DFT results

Crystal, Space group, Method, Average Bader volume per Mn atom [Å^3], Average Bader volume per Co atom [Å^3], Average Bader volume per Ir atom [Å^3]
intermetallic MnCoIr2, I-4m2, r2SCAN, 9.3, 10.2, 16.6